formula	case	theory	remark	surface energy (mean of both faces, relative to the crystal and free O2 at 0 K) [J/m²]	ΔE vs. bulk m-phase (P21/c) and free O2 at 0 K [meV per cation]	reaction energy per O added to the bare film as a peroxide from O2 (negative if favourable) [eV]	magnitude of the vacuum potential step across the slab [eV]	ionization energy shift with respect to the bare film (referenced to the bulk band edge, average of both faces) [eV]
isolated slab with 8 metal-atom layers built from bulk P21/c Hf0.5Zr0.5O2 in the (011) orientation	Hf and Zr in alternate planes, with 1 × (O added as a peroxide) on each face per 38 Å² cell	HSE06 on r2SCAN+rVV10 geometries	not checked against measurements	1.64	480.7	0.222	0.17	1.31